Simulation summary

## (110)-oriented W6Nb surface (space group #12), film thickness 13.2 Å
DFT (PBEsol) results
work function: 4.34 eV